When La on Ca's site next to interstitial H in CaF2 [Fm-3m] (charge 0, C4v symmetry, local vibrational mode: the highest of 2, mainly a stretch of La-H) is calculated with r²SCAN, the proportion of the vibrational mode's kinetic energy localised on the hydrogen of the defect is 0.97 and the vibration angle of the defect's H atom from a ⟨100⟩ direction is 2 deg. When C on O's site next to Si on Ga's site in β-Ga2O3 [C2/m] (charge -1, at a 4-fold site of O and a 4-fold site of Ga, Cs symmetry, local vibrational mode: the 2nd highest of 2) is calculated with r²SCAN (remark: may lie within the host's longitudinal optical band), the fraction of the mode's kinetic energy on an O atom 1.69 Å from the defect's Si (larger fraction of 2 such atoms) is 0.35, the proportion of the vibrational mode's kinetic energy localised on the silicon of the defect is 0.12, the fraction of the mode's kinetic energy on a nearby O atom is 0.07, the mode kinetic energy fraction on O at 1.69 Å from the defect Si atom (lower value of 2 such neighbors) is 0.05 and the proportion of the vibrational mode's kinetic energy localised on the carbon of the defect is 0.03. We ran r²SCAN on a defect pair of N on the O site and Ga on the Zn site (N_O–Ga_Zn) in wurtzite ZnO [P63mc, No. 186] (charge 0, Cs symmetry, local vibrational mode: the 3rd highest of 4, mainly a stretch of Zn-N) (remark: may lie within the host's longitudinal optical band) and found that its proportion of the vibrational mode's kinetic energy localised on the nitrogen of the defect is 0.75, its squared amplitude of the normalized mass-weighted eigenvector on a Zn atom 1.95 Å from the defect N is 0.04 and its vibration angle of the defect's N atom with respect to the c-axis is 17 deg. When N on O's site next to interstitial H in rhombohedral LaAlO3 [R-3c] (charge 0, C1 symmetry, local vibrational mode: the highest of 2, mainly a stretch of N-H) is calculated with r²SCAN, the proportion of the vibrational mode's kinetic energy localised on the hydrogen of the defect is 0.94, the proportion of the vibrational mode's kinetic energy localised on the nitrogen of the defect is 0.06 and the vibration angle of the defect's H atom with respect to the c-axis is 51 deg. We ran r²SCAN on a H interstitial (H_i) in sphalerite ZnTe (charge -1, C2v symmetry, local vibrational mode: the 3rd highest of 4, a bend or wag of H across its bonds to Zn and Zn) and found that its proportion of the vibrational mode's kinetic energy localised on the hydrogen of the defect is 0.99 and its vibration angle of the defect's H atom from a ⟨110⟩ direction is 0 deg. When a defect pair of Si on the In site and C on the P site (Si_In–C_P) in cubic InP [F-43m, No. 216] (charge 0, C3v symmetry, local vibrational mode: the 2nd highest of 6 found about its light atoms, 2-fold degenerate) is calculated with r²SCAN (remark: further local modes may be missing), the proportion of the vibrational mode's kinetic energy localised on the carbon of the defect is 0.89 and the proportion of the vibrational mode's kinetic energy localised on the silicon of the defect is 0.06. When a defect pair of Si on the In site and Ge on the In site (Si_In–Ge_In) in bixbyite In2O3 (charge +2, C1 symmetry, local vibrational mode: the 5th highest of 5 found about its light atoms, mostly of atoms other than the defect's Si) is calculated with r²SCAN, the fraction of the mode's kinetic energy on a nearby O atom (largest contribution among 3 such atoms) is 0.26, the normalized kinetic energy distribution (KED) weight of the O atom contributing 2nd most to the mode out of 3 nearby is 0.26, the fraction of the mode's kinetic energy on an O atom 1.70 Å from the defect's Si (larger fraction of 2 such atoms) is 0.13, the mode kinetic energy fraction on O at 1.70 Å from the defect Si atom (lower value of 2 such neighbors) is 0.10, the fraction of the mode's kinetic energy on a nearby O atom (3rd largest contribution among 3 such atoms) is 0.07 and the proportion of the vibrational mode's kinetic energy localised on the silicon of the defect is 0.07. When a defect pair of Re on the W site and P on the Se site (Re_W–P_Se) in 2H-WSe2 (2H polytype, at the measured lattice, charge 0, Cs symmetry, local vibrational mode: the 3rd highest of 3) is calculated with r²SCAN, the proportion of the vibrational mode's kinetic energy localised on the phosphorus of the defect is 0.88, the squared amplitude of the normalized mass-weighted eigenvector on a Re atom 2.42 Å from the defect P is 0.06, the squared amplitude of the normalized mass-weighted eigenvector on a W atom 2.43 Å from the defect P is 0.04 and the vibration angle of the defect's P atom with respect to the c-axis is 86 deg. When O on As's site next to interstitial H in zinc-blende GaAs [F-43m] (charge +2, Cs symmetry, local vibrational mode: the 3rd highest of 5, a bend or wag of H across its bond to O) is calculated with r²SCAN, the proportion of the vibrational mode's kinetic energy localised on the hydrogen of the defect is 0.81, the proportion of the vibrational mode's kinetic energy localised on the oxygen of the defect is 0.17 and the vibration angle of the defect's H atom from a ⟨100⟩ direction is 12 deg. We ran r²SCAN on a defect pair of Sr on the Hf site and C on the O site (Sr_Hf–C_O) in HfZrO4 [Pc, No. 7] (polar orthorhombic phase, Hf and Zr in alternate (001) planes, charge -1, at a 3-fold site of O, C1 symmetry, local vibrational mode: the highest of 2, mainly a stretch of O-C) and found that its proportion of the vibrational mode's kinetic energy localised on the carbon of the defect is 0.58 and its fractional contribution to the kinetic energy of the mode from one oxygen atom located 1.47 Å from the defect carbon is 0.40. We ran r²SCAN on a defect pair of La on the Al site and C on the Al site (La_Al–C_Al) in alpha-Al2O3 (charge +2, C1 symmetry, local vibrational mode: the highest of 3) and found that its proportion of the vibrational mode's kinetic energy localised on the carbon of the defect is 0.75, its fraction of the mode's kinetic energy on an O atom 1.29 Å from the defect's C (larger fraction of 2 such atoms) is 0.15, its mode kinetic energy fraction on O at 1.29 Å from the defect C atom (lower value of 2 such neighbors) is 0.08 and its vibration angle of the defect's C atom with respect to the c-axis is 89 deg. When a defect pair of a P vacancy and N on the P site (V_P–N_P) in cubic GaP (charge +1, C1 symmetry, local vibrational mode: the 2nd highest of 3) is calculated with r²SCAN, the proportion of the vibrational mode's kinetic energy localised on the nitrogen of the defect is 0.90 and the vibration angle of the defect's N atom from a ⟨110⟩ direction is 2 deg. We ran r²SCAN on a defect pair of P on the Ge site and Al on the Ge site (P_Ge–Al_Ge) in quartz-type GeO2 (charge 0, C1 symmetry, local vibrational mode: the 10th highest of 12, in a phonon gap) and found that its mode kinetic energy fraction on the smaller contributor of 2 nearby Ge atoms is 0.06, its fraction of the mode's kinetic energy on an O atom 1.73 Å from the defect's Al (larger fraction of 2 such atoms) is 0.06, its proportion of the vibrational mode's kinetic energy localised on the aluminum of the defect is 0.04 and its mode kinetic energy fraction on O at 1.73 Å from the defect Al atom (lower value of 2 such neighbors) is 0.02. We ran r²SCAN on a defect pair of N on the O site and Ge on the Zr site (N_O–Ge_Zr) in m-ZrO2 (charge +1, at a 3-fold site of O, C1 symmetry, local vibrational mode: the only one, mainly a stretch of O-N) and found that its proportion of the vibrational mode's kinetic energy localised on the nitrogen of the defect is 0.53 and its fractional contribution to the kinetic energy of the mode from one oxygen atom located 1.49 Å from the defect nitrogen is 0.44. We ran r²SCAN on a vacancy of Cu next to interstitial H in Cu2O [Pn-3m] (charge 0, C3v symmetry, local vibrational mode: the 3rd highest of 5, mostly of atoms other than the defect's H, in a phonon gap) (remark: may depend on the cell's size and k-points) and found that its fraction of the mode's kinetic energy on a nearby O atom (largest contribution among 3 such atoms) is 0.39, its fractional contribution to the kinetic energy of the mode from one oxygen atom located 1.03 Å from the defect hydrogen is 0.29, its normalized kinetic energy distribution (KED) weight of the O atom contributing 2nd most to the mode out of 3 nearby is 0.05, its fraction of the mode's kinetic energy on a nearby O atom (3rd largest contribution among 3 such atoms) is 0.04 and its proportion of the vibrational mode's kinetic energy localised on the hydrogen of the defect is 0.03. We ran r²SCAN on N on S's site next to Nb on W's site in 2H-WS2 [P63/mmc] (2H polytype, at the measured lattice, charge 0, Cs symmetry, local vibrational mode: the 5th highest of 5, mostly of atoms other than the defect's N, in a phonon gap) and found that its squared amplitude of the normalized mass-weighted eigenvector on a Nb atom 2.04 Å from the defect N is 0.43, its fraction of the mode's kinetic energy on a nearby W atom (larger contribution of 2 such atoms) is 0.08, its mode kinetic energy fraction on the smaller contributor of 2 nearby W atoms is 0.08, its mode KE fraction on one W at 1.99 Å from defect N (higher of 2 values) is 0.03 and its lesser of the fractional contributions to the mode kinetic energy from the 2 W neighbours 1.99 Å away from the N of the defect is 0.03.